{"compound": "a-SiOCN containing 11 at.% H (Si40O40N18C10H14 cell)", "system": "reaction Si-N + NH3 → Si-NH2 + H-N of one molecule with one Si-N bond, mean over 3 typical bonds", "method": "PBE0-D3(BJ) on r2SCAN+rVV10 geometries", "remark": "barely checked against measurements; the glass is a bond-switching model; probably about 0.2 eV too low, to judge by coupled cluster on molecules; at some sites the attacked bond doesn't fully break; at some sites a higher saddle may lie on the way; at some sites it includes the molecule's move from another atom, where it may react more easily", "activation energy relative to the molecule's lowest-energy state next to the bond [eV]": 2.62}
{"compound": "isolated slab with 6 metal-atom layers built from bulk P42/nmc HfO2 in the (110) orientation", "system": "indexed on a 3.6 × 3.6 × 5.2 Å cell, with 2 × (O replaced by 2 F) on each face per 26 Å² cell", "method": "PBEsol on r2SCAN+rVV10 geometries", "remark": "not checked against measurements; it may have no barrier to the lower form; only metastable", "specific surface energy (mean of both faces, relative to the crystal and free HF and H2O at 0 K) [J m⁻²]": -1.30, "E_rel w.r.t. bulk monoclinic P21/c, HF(g) and H2O(g) at 0 K [meV per cation]": -217.1, "absolute electrostatic potential energy difference between the vacuum regions on either side of the slab [eV]": 0.00}
{"compound": "amorphous In-Ga-Zn oxide (In:Ga:Zn = 1:1:2)", "system": "O atom (bonded to 1 Ga and 3 Zn; 3.28 Å from the defect) at an O vacancy holding one H (charge +1; as H on metal; the missing O was bonded to 1 In, 1 Ga and 2 Zn; nearest metals Zn at 1.9 Å, Ga at 1.9 Å, In at 2.2 Å, Zn at 2.4 Å and In at 3.4 Å)", "method": "HSE06 on r2SCAN geometries", "remark": "such values missed their lab check; a learned potential made the glass", "¹⁷O C_Q [MHz]": 2.22}
{"compound": "4H-carborundum", "space_group": "No. 186", "system": "vacancy-O pair (V_Si–O_C), on the hexagonal site of C and the quasi-cubic site of Si, net spin 1 μB at charge +1 and 2 μB at charge 0", "method": "HSE06", "remark": "may be a broken-symmetry spin state; such energies were too low in their lab check", "Eem^vert (e⁻ capture, initial q = +1) [eV]": 1.84, "vertical photoionization energy for electron emission from charge state 0 [eV]": 2.37, "Eem for hole capture at q = 0 (vertical, if radiative) [eV]": 0.77, "optical ionization energy (vertical) for hole detrapping from charge +1 [eV]": 1.30}
{"compound": "V_O with 2 added H near the a-HfO2/a-InGaZn4O7 interface", "system": "1.0 Å into the amorphous HfO2 from interface 1", "method": "HISS", "remark": "one site in one model; the defect moves or rebonds away from this site; a lower structure may be missing; the passivant doesn't stay bonded at the defect; its depth differs with its charge; not checked against measurements", "total energy gain from adding 2 free H atoms, with the Fermi level at the top of the valence band of amorphous InGaZn4O7 [eV]": 12.01, "binding energy of 2 H relative to free atoms (positive = bound), with the Fermi level at midgap of amorphous InGaZn4O7 [eV]": 8.61, "total energy gain from adding 2 free H atoms, with the Fermi level at the bottom of the conduction band of amorphous InGaZn4O7 [eV]": 5.22}
{"compound": "amorphous Si36N22C28H54 (SiCN:H, [H] = 39 at.%)", "system": "reaction Si-CH3 + H2O → Si-OH + CH4 of one molecule with one Si-CH3 bond, at one 1.87 Å bond picked for a low transition state, with the attacked Si bonded to 2 N and 2 C, and the leaving C to 3 H and 1 Si at angles of 109°, 110° and 114° to the bond", "method": "PBE0-D3(BJ) on r2SCAN+rVV10 geometries", "remark": "not checked against measurements; the glass is a bond-switching model", "encounter complex energy relative to the infinitely separated molecule and glass [eV]": -0.53}
{"compound": "reaction Ta((CH3)3CN)(N(CH3)2)* → Ta((CH3)3CN)* + N(CH3)2* on N-terminated ε-TaN(10-11)", "method": "harmonic transition-state theory on rev-vdW-DF2", "remark": "this method missed its lab check on barriers; only an estimate, as no saddle converged", "log10 of the rate constant of the forward reaction in s⁻¹ at 200 °C": 7.0, "log10 of the rate constant of the forward reaction in s⁻¹ at 300 °C": 8.0, "log10 of the rate constant of the forward reaction in s⁻¹ at 400 °C": 8.8, "log10 kb (s⁻¹ per site, unit coverages) at 300 °C": 11.2}
{"compound": "elementary step *CH3CH2CH2 → *CH3CH2CH + *H on the Ni/Si-terminated (010) facet of NiSi in the cell setting with b < a < c", "method": "r2SCAN+rVV10//rev-vdW-DF2", "remark": "the same calculation in rev-vdW-DF2 missed its lab check", "reaction barrier measured from the adsorbed reactant [eV]": 1.37}